{"formula": "half-Heusler TiFeTe", "case": "electron transport", "xc": "r2SCAN+SOC", "remark": "The undoped crystal's own electrons and holes change the coefficient by 10 μV/K or more up to 10¹⁸ per cm³ at 900 K, and the second set's often at heavier doping and lower temperature too. Those values hang on the gap, and on giving electrons and holes the same relaxation time. r2SCAN usually makes a gap too narrow", "thermoelectric power at 600 K and a carrier density of 1e+18 cm⁻³ [μV K⁻¹]": -666, "thermoelectric power at 600 K and a carrier density of 1e+19 cm⁻³ [μV K⁻¹]": -469, "thermoelectric power at 600 K and a carrier density of 1e+20 cm⁻³ [μV K⁻¹]": -279, "thermoelectric power at 600 K and a carrier density of 1e+21 cm⁻³ [μV K⁻¹]": -145}
{"formula": "Pt3Cs2Se4", "sg": "Fmmm", "case": "electron transport", "xc": "HSE06+SOC", "thermoelectric power at 300 K and a carrier density of 1e+18 cm⁻³ [μV K⁻¹]": -615, "thermoelectric power at 300 K and a carrier density of 1e+19 cm⁻³ [μV K⁻¹]": -418, "thermoelectric power at 300 K and a carrier density of 1e+20 cm⁻³ [μV K⁻¹]": -235, "thermoelectric power at 300 K and a carrier density of 1e+21 cm⁻³ [μV K⁻¹]": -83}